In1 Mg2 Pt1 Sr1 (I4mm, #107); PET-OMAD-S (machine-learned potential); formation energy: -0.51 eV/atom
Cu1 Ir2 Zn1 (P4mm, #99); DFT (PBEsol); elastic Debye temperature: 351.1 K
Pt1 Rh2 (Pnma, #62), neutral Pt vacancy (V_Pt), 24-atom cell, Rh-rich; HSE06 hybrid DFT (remark: doubtful: it includes the strain energy of another functional's geometry); formation energy: 1.96 eV
orthorhombic Cu2GeSe3, Cd substitutional on Ge (Cd_Ge), 1 in 5; optB88-vdW (remark: doubtful: it includes the strain energy of another functional's geometry); substitution energy: -0.45 eV